Computed values

- monoclinic ZrO2 (P21/c), F on O's site next to interstitial H, charge +1, spin 1/2, on the O site with 3 Zr at a mean 2.09 Å, about C1 symmetry, nucleus: Zr with 7 O at 2.05 to 2.25 Å, 3.34 Å from the atom with the most spin: DD-PBE0 on HSE06 geometries (remark: hardly checked against measurements for such a metal; this charge is never the stable one; much of the isotropic part may be the PAW potential's error; the isotropic part is numerically unsure by about 3 MHz; the orbital term is left out, and may be large; the isotropic part lacks core polarization) isotropic hyperfine parameter a for zirconium-91 -7.62 MHz